{"formula": "Nd2CdGe2", "sg": "P4/mbm", "xc": "r2SCAN", "reflectance at a wavelength of 450 nm [%]": 54, "reflectance at a wavelength of 550 nm [%]": 51, "reflectance at a wavelength of 633 nm [%]": 50, "reflectance at a wavelength of 650 nm [%]": 50}
{"formula": "SmZn5", "sg": "P6/mmm", "xc": "r2SCAN", "reflectance at a wavelength of 450 nm [%]": 56, "reflectance at a wavelength of 550 nm [%]": 55, "reflectance at a wavelength of 633 nm [%]": 53, "reflectance at a wavelength of 650 nm [%]": 53}
{"formula": "Ta5Mo3", "sg": "C2/m", "xc": "r2SCAN", "reflectance at a wavelength of 450 nm [%]": 53, "reflectance at a wavelength of 550 nm [%]": 54, "reflectance at a wavelength of 633 nm [%]": 56, "reflectance at a wavelength of 650 nm [%]": 57}
{"formula": "NbNiRhIr", "sg": "Pmmm", "xc": "r2SCAN", "reflectance at a wavelength of 450 nm [%]": 64, "reflectance at a wavelength of 550 nm [%]": 65, "reflectance at a wavelength of 633 nm [%]": 64, "reflectance at a wavelength of 650 nm [%]": 64}
{"formula": "Ti3Mn2Au", "sg": "P4/mmm", "xc": "r2SCAN", "reflectance at a wavelength of 450 nm [%]": 45, "reflectance at a wavelength of 550 nm [%]": 46, "reflectance at a wavelength of 633 nm [%]": 51, "reflectance at a wavelength of 650 nm [%]": 53}
{"formula": "Hf2RhGa3", "sg": "Cm", "xc": "r2SCAN", "reflectance at a wavelength of 450 nm [%]": 46, "reflectance at a wavelength of 550 nm [%]": 49, "reflectance at a wavelength of 633 nm [%]": 53, "reflectance at a wavelength of 650 nm [%]": 53}
{"formula": "Sr2Pt4Ga3Ge", "sg": "P-4m2", "xc": "r2SCAN", "reflectance at a wavelength of 450 nm [%]": 54, "reflectance at a wavelength of 550 nm [%]": 65, "reflectance at a wavelength of 633 nm [%]": 64, "reflectance at a wavelength of 650 nm [%]": 64}
{"formula": "CaRhIr2Al4", "sg": "R-3m", "xc": "r2SCAN", "reflectance at a wavelength of 450 nm [%]": 46, "reflectance at a wavelength of 550 nm [%]": 57, "reflectance at a wavelength of 633 nm [%]": 54, "reflectance at a wavelength of 650 nm [%]": 55}
{"formula": "MgAu5Zn2", "sg": "Fmm2", "xc": "r2SCAN", "reflectance at a wavelength of 450 nm [%]": 60, "reflectance at a wavelength of 550 nm [%]": 72, "reflectance at a wavelength of 633 nm [%]": 83, "reflectance at a wavelength of 650 nm [%]": 84}
{"formula": "Hf6NiSi2", "sg": "P-62m", "xc": "r2SCAN", "reflectance at a wavelength of 450 nm [%]": 51, "reflectance at a wavelength of 550 nm [%]": 50, "reflectance at a wavelength of 633 nm [%]": 56, "reflectance at a wavelength of 650 nm [%]": 56}
{"formula": "CeY3Ru3", "sg": "R3m", "xc": "r2SCAN", "reflectance at a wavelength of 450 nm [%]": 51, "reflectance at a wavelength of 550 nm [%]": 53, "reflectance at a wavelength of 633 nm [%]": 54, "reflectance at a wavelength of 650 nm [%]": 54}
{"formula": "TaV2Ru", "sg": "F-43m", "xc": "r2SCAN", "reflectance at a wavelength of 450 nm [%]": 58, "reflectance at a wavelength of 550 nm [%]": 61, "reflectance at a wavelength of 633 nm [%]": 67, "reflectance at a wavelength of 650 nm [%]": 67}
{"formula": "Pt2Zn", "sg": "I4/mmm", "xc": "r2SCAN", "reflectance at a wavelength of 450 nm [%]": 54, "reflectance at a wavelength of 550 nm [%]": 61, "reflectance at a wavelength of 633 nm [%]": 64, "reflectance at a wavelength of 650 nm [%]": 64}
{"formula": "MnPd2As", "sg": "Fm-3m", "xc": "r2SCAN", "reflectance at a wavelength of 450 nm [%]": 46, "reflectance at a wavelength of 550 nm [%]": 49, "reflectance at a wavelength of 633 nm [%]": 48, "reflectance at a wavelength of 650 nm [%]": 49}
{"formula": "Sc4MgIr5", "sg": "P4/mmm", "xc": "r2SCAN", "reflectance at a wavelength of 450 nm [%]": 36, "reflectance at a wavelength of 550 nm [%]": 55, "reflectance at a wavelength of 633 nm [%]": 65, "reflectance at a wavelength of 650 nm [%]": 66}
{"formula": "Pd2Pt4Bi", "sg": "C2/m", "xc": "r2SCAN", "reflectance at a wavelength of 450 nm [%]": 61, "reflectance at a wavelength of 550 nm [%]": 65, "reflectance at a wavelength of 633 nm [%]": 66, "reflectance at a wavelength of 650 nm [%]": 67}